Simulation summary

At the r2SCAN+U level, MgMnTeO6 (space group No. 163) shows a Mn 3d orbital occupancy per atom of 4.8, a mean energy of the filled manganese 3d states measured from the valence band edge of -3.77 eV, a Te 5s orbital occupancy per atom of 0.7, a mean energy of the filled tellurium 5s states measured from the valence band edge of -9.35 eV, a Te 5p orbital occupancy per atom of 1.2 and a mean energy of the filled tellurium 5p states measured from the valence band edge of -5.44 eV.